First-principles data

compound	system	method	remark	result
Zn-doped m-ZrO2 (P21/c), 3.12 cat% Zn, with 1.56% compensating O vacancies	εxx = εyy = -2% referred to the polar phase's (001) plane, this phase's own lowest-energy orientation, one SQS realization, Zr31ZnO63	r²SCAN+rVV10	-	density 5.957 g/cm³; effective polar phonon frequency 365 cm-1
OH-terminated amorphous TiO2 (4.1 OH nm⁻²)	reaction O-H* + SiMe3(NMe2) → O-SiMe3* + HNMe2 (SiMe3(NMe2) = (dimethylamino)trimethylsilane), 1.46 nm² periodic slab model	HSE06-D3(BJ)//r²SCAN+rVV10	not checked against measurements; one patch of a glass that a learned potential made	reaction energy (from the separated reactants to the adsorbed products) -1.78 eV; reaction energy (from the separated reactants to the separated products) -1.38 eV; desorption energy of the gaseous product 0.39 eV
O-deficient orthorhombic Pca2_1 Hf0.5Zr0.5O2 with uncompensated vacancies on 1.56% of the O sites	(001)-oriented film at 0% biaxial strain, single Hf16Zr16O63 special quasirandom structure	r²SCAN+rVV10	-	mean Bader charge of Hf 2.73 e; mean Bader charge of Zr 2.61 e; mean Bader charge of O -1.36 e
aqueous cleavage of the Si-Si bond of Si(AsH2)(SiH3)(OH)-SiH3 (a cluster model of silicon with arsenic) by OH⁻	3 additional explicit H₂O, etchant at 1 mol L⁻¹, associative reaction path	PBE0-D3(BJ)/SMD//B3LYP-D4	this method missed its lab check	Gibbs energy of the product complex relative to the separated reactants (25 °C) -80.3 kJ/mol
Ga2O3 (amorphous)	O atom (bonded to 3 Ga; 3.86 Å from the defect) at an O vacancy (charge 0; the missing O was bonded to 4 Ga; nearest metals Ga at 1.4 Å, Ga at 2.0 Å, Ga at 2.1 Å, Ga at 2.2 Å and Ga at 3.4 Å)	r2SCAN meta-GGA	such values missed their lab check; a learned potential made the glass	quadrupole coupling C_Q of ¹⁷O 5.36 MHz; field-gradient asymmetry η 0.38
the transition state in the aqueous oxidation of the Ge-Ge bond of GeH2(GeH3)-GeH3 (a cluster model of germanium) by H2SO5	3 further explicit waters, etchant at 1 mol/L, its parts already together, one-step oxidation; at this point: 2 Ge-O bonds form, Ge-Ge breaks and O-O breaks	B3LYP-D4/C-PCM	-	Ge-Ge distance (bond to the leaving group) 2.573 Å; magnitude of the imaginary frequency 501 cm-1; Ge-O distance (forming bond) 2.474 Å; angle between the forming bond and the bond to the leaving group 59 degrees
β-Si3N4(0001) with 6.0 OH and 6.0 NH per nm²	F atom (in HF, which has no bond to the surface; bonded to H; donating an H bond to O) of reacted F2 (split into HF (with H from the slab, with no bond to the surface) and F (on N)), coverage 0.67 per nm²	r²SCAN ΔSCF on r²SCAN+rVV10 geometries	not checked against measurements; the surface is metastable, as it has a lower form; other products may be lower	core-level F 1s binding-energy shift (relative to F bonded to F in gaseous F2) -5.06 eV; initial-state part of the F 1s shift (relative to F bonded to F in gaseous F2) -3.73 eV; final-state (screening) part of the F 1s shift (relative to F bonded to F in gaseous F2) -1.33 eV
OH-terminated amorphous Al2O3 (7.2 OH nm⁻²)	reaction O-H* + MoO2Cl2 → O-MoO2Cl* + HCl at a full inhibitor layer of pivalic acid (bound by tBuCOOH + OH* → C5H9O2* + H2O; 3.6 per nm²), less one molecule per cell,, 1.11 nm² periodic slab model	r²SCAN+rVV10	not checked against measurements; from a constrained structure, not a true saddle; one patch of a glass that a learned potential made; the slab has a lower form; the true top may be higher	transition-state energy (relative to the separated reactants) -0.15 eV; activation barrier (from the adsorbed state) 0.99 eV